Computed values

Crystal  System  Theory  Remark  Result
α-cristobalite SiO2(101) slab terminated by 4.9 single Si–OH groups per nm² of surface  etch step (*O)2GeF2 + HF(g) + H2O(g) → (*O)GeF3 + *OH + H2O(g) (HF breaking the Ge-O back bond, with H2O as the proton's relay; once the site has reacted with 1 HF; Ge in place of the reacting Si atom), 1.63 nm² cell  r2SCAN+rVV10  not checked against measurements  co-adsorption energy of the two reactant molecules (negative if bound) -1.56 eV; energy of the separated products relative to the separated reactants -0.32 eV; final-state energy relative to the separated reactants (products still adsorbed) -1.00 eV; E_des of the gaseous product 0.67 eV
β-Si3N4(0001) with 6.0 NH2 and 6.0 NH per nm²  etch step (*N)2(*NH)Si(NH2) + HF(g) + HF(g) → (*N)2(*NH)SiF + HF(g) + NH3(g) (HF replacing NH2, with a second HF as the proton's relay), 1.50 nm² cell  RPBE//r2SCAN+rVV10  not checked against measurements; a proton is already shared or passed in the adsorbed state  co-adsorption energy of both molecules before reaction (negative if bound) -0.99 eV